{"formula": "cubic boron arsenide", "sg": "F-43m", "case": "Y_B at the (111) CTB, rotational twin, q = 0, referenced to the corresponding bulk site", "xc": "r²SCAN (VASP)", "remark": "not checked against measurements", "site energy (1.1 Å from the fault's middle towards the anion face, in hexagonal stacking) [eV]": 0.014, "site energy (1.7 Å from the fault's middle towards the cation face, in cubic stacking) [eV]": -0.233, "site energy (3.8 Å from the fault's middle towards the anion face, in cubic stacking) [eV]": 0.146, "site energy (4.5 Å from the fault's middle towards the cation face, in cubic stacking) [eV]": 0.028, "site energy (6.6 Å from the fault's middle towards the anion face, in cubic stacking) [eV]": 0.007}
{"formula": "a single Ni adatom on monolayer h-BN", "xc": "transition-state theory on rev-vdW-DF2", "remark": "the same calculation in r2SCAN+rVV10 missed its lab check on barriers; the prefactor is assumed, and may be tenfold off", "rate per path of hopping in the easiest direction (25 °C) [s⁻¹]": 760000, "rate per path of hopping in the easiest direction (100 °C) [s⁻¹]": 2.3e+07, "rate per path of hopping in the easiest direction (250 °C) [s⁻¹]": 1.3e+09, "rate per path of hopping in the easiest direction (400 °C) [s⁻¹]": 1.2e+10}
{"formula": "self-trapped holes (a peroxide at charge +2) in amorphous Ga-Zn oxide (Ga:Zn = 1:1)", "case": "on atoms within a few Å of an O site at the top of the valence band, originally bonded to Ga at 1.99 Å, Zn at 2.00 Å, Zn at 2.04 Å, Ga at 2.05 Å", "xc": "r²SCAN", "remark": "a learned potential made the glass; not checked against measurements, and a related check on crystals missed; one site in one model; the holes would rather be in the valence band", "transition level below conduction band (+2/0) [eV]": 1.72, "transition level above valence band (+2/0) [eV]": -0.11}
{"formula": "trigonal divanadium nitride", "sg": "P-31m", "case": "Be diffusion by exchange with a vacancy, V-site substitutional–vacancy pair, vacancy also on the V site", "xc": "RPBE on r²SCAN geometries", "remark": "not checked against measurements; a structure wasn't relaxed in its final electronic state; activation energies built on it missed their lab check", "migration barrier (along [001]) [eV]": 2.48, "upper bound on the migration barrier (in all three dimensions) [eV]": 2.48, "top of the highest hop in which the guest moves (above the lowest guest-vacancy pair) [eV]": 1.05}
{"formula": "InAl3P4", "sg": "P-43m", "case": "Au on Al's site, an ordered alloy", "xc": "r²SCAN with HSE06 band edges", "remark": "a charge may not be stable", "highest stable charge [e]": 2}
{"formula": "tetragonal copper dialuminide", "sg": "I4/mcm", "case": "freestanding 1.12 nm thick membrane with (101) surface orientation, made, slab of 18 atomic layers cleaved to leave Al 0.34 Å above the underlying Cu plane on each face, upper face carrying an ordered array of 4.3 H adatoms per nm²", "xc": "r²SCAN", "relaxed interlayer spacing (layers 1 and 2 from the top) [Å]": 0.138, "relaxed interlayer spacing (layers 2 and 3 from the top) [Å]": 0.563, "relaxed interlayer spacing (layers 3 and 4 from the top) [Å]": 1.072}
{"formula": "polar orthorhombic (Pca21) HfO2 with Gd on 12.5% of the cation sites and compensating vacancies on 3.12% of the O sites", "case": "(001) film at +2% biaxial strain, one quasi-random Hf28Gd4O62 cell, uniform polarization reversal through the tetragonal structure", "xc": "r²SCAN+rVV10", "remark": "not checked against measurements; the tetragonal structure is distorted; the reversed state isn't stable", "barrier to reach the tetragonal phase [meV per formula unit]": 33.7}
{"formula": "amorphous In-Zn oxide (In:Zn = 1:3)", "case": "O atom (bonded to 3 Zn at 1.87 to 1.91 Å), defect-free, quenched sample 7", "xc": "r²SCAN with semicore states", "remark": "such values missed their lab check; a learned potential made the glass", "quadrupole coupling C_Q of ¹⁷O [MHz]": 4.29}
{"formula": "m-zirconia", "case": "Al–H complex (Al_Zr–H_i), charge -1, spin 1/2, about C1 symmetry, nucleus: Al with 6 O at 1.88 to 2.10 Å, part of the defect, 4.25 Å from the atom with the most spin", "xc": "HSE", "remark": "this charge is never the stable one", "quadrupole coupling eQVzz/h of ²⁷Al [MHz]": 5.71, "field-gradient asymmetry η": 0.71, "net spin on the atom (in its Voronoi cell) [electrons]": 0.000}
{"formula": "AlH(CH3) on Cp-covered NiAl(110) (mixed Al/Ni termination, initially 3.7 Cp ligands per nm²)", "case": "in-plane cell area 1.64 nm²", "xc": "rev-vdW-DF2", "shortest bond from adsorbate Al to surface Ni [Å]": 2.32, "shortest bond from adsorbate Al to surface Al [Å]": 2.62, "shortest bond from adsorbate H to surface Al [Å]": 1.77, "Al-C bond length within the adsorbate [Å]": 1.98, "C-H bond length within the adsorbate [Å]": 1.10, "Al-H bond length within the adsorbate [Å]": 1.75}
{"formula": "Zn2SnO4 (P4122), with 6.25% of Zn replaced by Si (1.5 × 10^21 cm^-3)", "case": "periodic supercell, dopant charge state q = 0, site next to 4 O, undoped r2SCAN cell parameters, site point group 2, SOC not included", "xc": "TASK on r²SCAN geometries", "remark": "not checked against measurements; another form is close in energy, and other methods may prefer it", "Fermi level above the conduction band edge (undoped host with as many electrons in jellium) [eV]": 1.841}
{"formula": "interstitial K in amorphous Ga2O3", "case": "charge q = +1, average of all cells", "xc": "DD-PBE0 on r²SCAN geometries", "remark": "not checked against measurements; a learned potential made the glass; a lower path may be missing", "barrier to migrate 10 Å from its lowest site [eV]": 3.25}
{"formula": "*CHCCHCC → *CHCCCC + *H on the Al/Ru-terminated RuAl(110) facet", "xc": "rev-vdW-DF2", "C-H distance in the transition state (breaking bond) [Å]": 1.68, "magnitude of the transition state's imaginary frequency (rigid slab) [cm-1]": 1015, "net Bader charge on the adsorbate in the transition state [e]": -2.33, "zero-point correction to the forward barrier [eV]": -0.19}
{"formula": "HZO", "sg": "Pc", "case": "C–Ta complex (C_O–Ta_Hf), polar orthorhombic phase, alternating Hf and Zr (001) planes, +3 charge state, 3-fold coordinated O site, C1 symmetry", "xc": "RPBE at r²SCAN's lattice", "mean distance from C to 2 O neighbours (for the defect's C) [Å]": 1.505}
{"formula": "amorphous Ga-Zn oxide (Ga:Zn = 5:1)", "case": "O atom (bonded to 3 Ga; 3.30 Å from the defect) at interstitial H (charge +1; as a hydroxyl; nearest metals Ga at 2.3 Å, Ga at 2.4 Å, Ga at 2.6 Å, Zn at 2.6 Å and Ga at 3.1 Å)", "xc": "HSE06 on r²SCAN geometries", "remark": "such values missed their lab check; a learned potential made the glass", "quadrupole coupling C_Q of ¹⁷O [MHz]": 5.84}
{"formula": "O vacancy close to the Ge(001)/Al2O3 interface", "case": "depth 6.0 Å in a-Al2O3 from interface 2, the lower face of Ge(001), with 3 Al nearest neighbours", "xc": "TASK", "remark": "one site in one model; one charge is only metastable; not converged with the cell's size; the same calculation in HSE06 missed its lab check", "transition level above valence band of Ge (+1/0) [eV]": 1.31}